First-principles data

rev-vdW-DF2 run on bare CoSi2(111), ending in a Si-Co-Si trilayer, ordered monolayer of the thiol C8H18S (R-SH → RS* + ½ H2, R = octyl), 4.1 molecules per nm², 2 per cell finished: number of gauche defects in the tails = 0 per cell, mean number of surface anchoring bonds = 2 per molecule, average S–Si bond length (molecule–surface) = 2.22 Å, average S–Co bond length (molecule–surface) = 2.33 Å
rev-vdW-DF2 run on bare Co(0001), ordered monolayer of the phosphonic acid C10H6F17O3P (R-PO(OH)2 → RPO3H* + ½ H2, R = 1H,1H,2H,2H-perfluorodecyl), 3.17 molecules per nm², 1 per cell finished: number of gauche defects in the tails = 0 per cell, mean number of surface anchoring bonds = 2 per molecule, average O–Co bond length (molecule–surface) = 2.01 Å
rev-vdW-DF2 run on bare MgO(100), ordered monolayer of the carboxylic acid C9H18O2 (R-COOH → RCOO* + H*, R = octyl, H* on a surface anion), 3.25 molecules per nm², 2 per cell finished: number of gauche defects in the tails = 0 per cell, mean number of surface anchoring bonds = 2 per molecule, average O–Mg bond length (molecule–surface) = 2.08 Å
rev-vdW-DF2 run on bare wurtzite ZnO(10-10), ordered monolayer of the carboxylic acid C13H23F3O2 (R-COOH → RCOO* + H*, R = 12,12,12-trifluorododecyl, H* on a surface anion), 2.98 molecules per nm², 1 per cell finished: number of gauche defects in the tails = 0 per cell, mean number of surface anchoring bonds = 2 per molecule, average O–Zn bond length (molecule–surface) = 2.01 Å
rev-vdW-DF2 run on bare tetragonal SrTiO3(001), TiO2-ended, ordered monolayer of the phosphonic acid C10H6F17O3P (R-PO(OH)2 → RPO3H* + H*, R = 1H,1H,2H,2H-perfluorodecyl, H* on a surface anion), 3.3 molecules per nm², 1 per cell finished: number of gauche defects in the tails = 0 per cell, mean number of surface anchoring bonds = 2 per molecule, average O–Ti bond length (molecule–surface) = 2.00 Å
rev-vdW-DF2 run on clean (100) facet of ZrN, ordered monolayer of the thiol C10H5F17S (R-SH → RS* + ½ H2, R = 1H,1H,2H,2H-perfluorodecyl), molecular coverage 3.82 nm⁻², 2 per periodic cell finished: number of gauche defects in the tails = 0 per cell, mean number of surface anchoring bonds = 2 per molecule, average S–Zr bond length (molecule–surface) = 2.75 Å
rev-vdW-DF2 run on bare Al(111) surface, ordered monolayer of the alkyne C20H38 (R-C≡CH → RCC* + ½ H2, R = octadecyl), molecular coverage 4.84 nm⁻², 1 per periodic cell finished: number of gauche defects in the tails = 0 per cell, mean number of surface anchoring bonds = 2 per molecule, average C–Al bond length (molecule–surface) = 2.17 Å
rev-vdW-DF2 run on bare Pt(111), ordered monolayer of the phosphonic acid C12H27O3P (R-PO(OH)2 → RPO3* + H2, R = dodecyl), 5 molecules per nm², 1 per cell finished: number of gauche defects in the tails = 0 per cell, mean number of surface anchoring bonds = 3 per molecule, average O–Pt bond length (molecule–surface) = 2.06 Å